DFT results

1. amorphous Sn13Se87: r2SCAN+rVV10 (remark: a learned potential made the glass) volumetric mass density 4.480 g/cm3, Young's modulus 14.106 GPa, mean coordination number (MCN) 2.277, bond length averaged over all bonds 2.461 angstrom, ΔE_f -0.053 eV per atom